First-principles data

Q: What does GW (G0W0 from HSE06) give for LiNbO2 (P63/mmc) (-3% uniaxial strain along [11-20], other dimensions held)?
A: The calculated band gap is 2.6 eV.

Task: estimate the WC result for LaBiAl2O6 (No. 146) (+1% biaxial strain in the (0001) plane).
Answer: calculated band gap 3.3 eV

Task: estimate the DFT-HSE06 result for BaZnO2 (barium zinc oxide) (No. 152) (-3.6% uniaxial strain along [0001], other dimensions held).
Answer: calculated band gap 4.2 eV

Q: What does GW (G0W0 from PBE) give for CaSiSeO6 (No. 149)?
A: The calculated band gap is 5.8 eV.

Q: What does DD-RSH-CAM give for Gd3Cu2AgO6 (C2/m)?
A: The calculated band gap is 4.4 eV.

Q: What does HISS give for TiTaCu (No. 129) (at 3 GPa)?
A: The calculated band gap is 0.0 eV.

Q: What does DFT (LDA) give for Sb2Se (No. 129)?
A: The calculated band gap is 0.0 eV.

Task: estimate the DFT-HSE06 result for WMnMoAl (No. 216).
Answer: calculated band gap 0.0 eV